DFT results

Compound & Symmetry & Case & Method & Formation energy [eV/atom] & experiment \\
\hline
CsTe3YZn & Cmcm & - & DFT (r2SCAN) & -1.32 & - \\
GdAlO3 & I4/mcm & - & DFT (r2SCAN) & -3.56 & GdAlO3 (perovskite, Pnma): formation enthalpy -1785 kJ/mol (298 K) \\
Mo3SnTi & R3m & no spin & DFT (r2SCAN) & -0.07 & - \\
KPbY & Pnma & - & DFT (r2SCAN) & -0.42 & - \\
O5S2Ti2Y2 & I4/mmm & - & DFT (r2SCAN) & -3.21 & - \\
Fe2SSe3 & Pm & - & DFT (r2SCAN) & -0.33 & - \\
GeSiTa & P3212 & - & DFT (r2SCAN) & -0.30 & - \\
12R-PbI2 & R-3m & - & r2SCAN+rVV10 & -0.73 & PbI2 (CdI2 type, P-3m1): formation enthalpy -175 kJ/mol \\
F6FeV & P21/c & - & DFT (r2SCAN) & -2.96 & - \\
Mn3Si & Pm-3n & - & DFT (r2SCAN) & -0.17 & Mn3Si (Fm-3m): formation enthalpy -103 kJ/mol (298 K) \\
F6MgPb2 & P3m1 & - & r2SCAN+rVV10 & -2.98 & - \\
Cd2KMn2P3 & R-3m & - & r2SCAN+rVV10 & -0.42 & - \\